Simulation summary

Formula	Symmetry	Method	Volume [Å³ per atom]
BaPbAl4O2(BO3)4	P-1	r²SCAN	13